## AlNaSe$_2$ (100) [I4/mcm], 15.1 Å thick film
HSE06 hybrid DFT results
γ$_{surf}$: 0.1 J/m^2

## CuMgY [Pbcm], Au$_{\mathrm{Mg}}$ defect, 1-in-8 replacement
DFT (PBEsol) results
density of states within about 0.4 eV of the Fermi energy: 0.692 states/eV per atom

## MoTa$_3$ [Pmma]
PET-OMAD-S (machine-learned potential) results
mean atomic volume: 17 Å³ per atom

## Ca$_3$Ge$_2$O$_8$Sr [Amm2]
DFT (PBEsol) results
remark: doubtful: it relaxed to a cell whose proportions differ from the given one's by over 8%
effective mass of electrons: 0.42 m₀